Calculations on interstitial H next to a vacancy of Au in Au (Fm-3m) with DFT (r2SCAN) yield a relaxation volume V$_{rel}$ calculated with a supercell of 216 lattice sites of -3.8 Å³, a separation between the defect atom and its nearest Au neighbour of 1.84 angstrom, a distance from the H defect atom to the center of the vacant site of 1.71 angstrom and a QTAIM charge of the H defect atom of -0.02 e.

Calculations on a C atom (in CO; bonded to O, and to N and Ga of the surface) of reacted CO (turned into CH2NO (with NH2 from the slab, on Ga)) on GaN(10$\bar{1}$0) with 1 ML of NH$_2$ on Ga and 1 ML of H on N (1 ML = one per top-layer atom of that element) (θ = 1.01 nm⁻²) with r2SCAN ΔSCF on r2SCAN+rVV10 geometries (remark: not checked against measurements; other products may be lower; less sure, as electrons probably drifted into a level that the hole pulls down) yield a ΔBE(C 1s) vs. C bonded to O in CO(g) of -5.32 eV and a C 1s core-level shift minus its initial-state part, relative to C bonded to O in gas-phase CO of -4.34 eV.

Calculations on Sn cluster with 3 atoms on Rh(111) (lowest in energy among the heaped or upright isomers) with DFT-PBEsol yield a shortest Sn-Sn bond length in the cluster of 2.84 angstrom, a minimum distance to surface Rh atoms of 2.60 angstrom, a net atomic charge summed over the cluster, Bader method of 0.94 e, a net Hirshfeld spin moment of the cluster of 0.0 μ_B and a cluster adhesion energy referenced to the unrelaxed gas-phase cluster in its supported shape (positive means bound) of 6.94 eV.

Calculations on La substituting for Sn in cassiterite (tin dioxide) (defect charge of -1) with DFT-PBEsol yield an on-site IFC of La (softest axis) of 9.3 eV/Å², an intermediate principal value of the onsite force-constant tensor Φ$_{ii}$ of the lanthanum atom of 18.5 eV/Å² and an on-site IFC of La (stiffest axis) of 22.5 eV/Å².

Calculations on Sn migration by the vacancy mechanism in Ta2C (P-3m1) (on Ta's site, paired with a vacancy of Ta, rich limits set by the pure elements or spontaneous vacancies, ignoring other compounds) with DFT (r2SCAN) (remark: this method missed its lab check; diffusion in real samples may be far faster) yield a Ta-rich activation energy for diffusion via equilibrium vacancies of 8.53 eV and a C-rich activation energy for diffusion via equilibrium vacancies of 7.43 eV.

With rev-vdW-DF2, we obtain for an ordered monolayer of the thiol C10H5F17S (R-SH → RS* + H*, R = 1H,1H,2H,2H-perfluorodecyl, H* on a surface anion) on clean rutile TiO$_2$(110) (2.09 molecules/nm², 2 per cell) (remark: not checked against measurements; sensitive to the slab's thickness) a monolayer formation energy per molecule from the uncoated substrate and the vapor (negative values favorable) of -1.59 eV and a monolayer formation energy per unit area from the uncoated surface and the gas (negative if favourable) of -3.3 eV/nm².

Calculations on the reaction SiH2Cl2(g) → SiHCl2* + H* (dissociative adsorption) at the two atoms of one dimer (bare Si and bare Si) on clean Si(001)-2x1 (2.36 nm² supercell) with HSE06-D3(BJ)//r2SCAN+rVV10 (remark: not checked against measurements) yield an energy of adsorption before reaction, with negative values for bound states of -0.68 eV.

With r2SCAN-D4/SMD//B3LYP-D4 with no outer waters, we obtain for the aqueous conversion of [Zn(C2H2N3)(C2H3N3)(H2O)4]⁺ (octahedral, singlet, ligand bound by 2 ring N, protonated at ring N) to [Zn(C2H2N3)(C2H3N3)(H2O)3]⁺ (trigonal bipyramidal, singlet, ligand bound by 2 ring N, protonated at ring N) (balanced by liquid water; ligand, in any protonation state: 1,2,4-triazole) (remark: not checked against measurements) a standard-state Gibbs free energy change (25 °C) of -1.9 kJ/mol.